First-principles data

Calculations on the reaction C2H2* + O* → CHC* + OH* on Ru(10-15) with r²SCAN+rVV10//rev-vdW-DF2 (remark: not checked against measurements) yield a ΔE_rxn (species adsorbed separately) of -0.14 eV.

Calculations on interstitial Si in HfN (space group Fm-3m) with DFT-r2SCAN (remark: not checked against measurements; it pushes an atom of N off its site) yield an E_sol(Si) vs. bulk Si of 7.35 eV.

Calculations on gaseous [Ge(OEt)2]2 with PBE0-D3(BJ) yield a dipole moment μ of 0.18 D, an ε_HOMO of -6.61 eV, a computed HOMO–LUMO gap of 5.66 eV, an E_ZPVE of 742.0 kJ/mol, a S° at T = 298 K of 629 J/(mol K) and a harmonic frequency of the mode with the highest IR intensity of 1088 1/cm.

With rev-vdW-DF2, we obtain for bulk solid Mn(SiCl3)(CO)5 (molecular solid, P21/c, 8 f.u. per primitive cell) (remark: this method missed its lab check on differences between like compounds) a ZPE(gas) − ZPE(crystal) of -3.0 kJ/mol.

Calculations on gaseous InCl2(NMe3) (name: dichloro(trimethylamine)indium) with PBE0-D3(BJ)//ωB97X-D3(BJ) (remark: not checked against measurements) yield an ionisation energy (vertical) of 7.69 eV, an IE_ad of 6.71 eV, an E(neutral) − E(anion) with both at the neutral equilibrium geometry of 1.67 eV, an adiabatic EA of 2.55 eV and a vertical detachment energy of the anion of 3.21 eV.

Calculations on the gas-phase reaction ZrCp2Cl2 → ZrCp2Cl + Cl with ωB97M-V//PBE0-D3(BJ) (remark: not checked against measurements) yield a bond dissociation enthalpy (BDE) at 298 K of 425.6 kJ/mol, a Gibbs free energy of reaction at 298 K and 1 bar of 382 kJ/mol, a Gibbs free energy of reaction at 500 K and 1 bar of 353 kJ/mol and a Gibbs free energy of reaction at 700 K and 1 bar of 324 kJ/mol.

With r²SCAN on r²SCAN+rVV10 geometries, we obtain for one CO2 molecule in glassy phosphosilicate network of composition Si32P4O74 with 0.125 P atoms per Si (energetically preferred site in one glass model, centered 2.7 Å from the nearest atom of the unperturbed network, closest approach C–O at 2.86 Å) (remark: not checked against measurements; the glass is a bond-switching model; bonds of the glass change) a dissolution energy (referenced to the free gas, negative if favorable) of -0.10 eV.

With r²SCAN+rVV10//rev-vdW-DF2, we obtain for the reaction CH2CCH* → CH2C* + CH* on Si/Ti-terminated C54-TiSi2(131) (axes a < b < c) (remark: the same calculation in rev-vdW-DF2 missed its lab check; a much lower path may exist) an ETS − EIS, with the adsorbed reactant as initial state of 1.25 eV.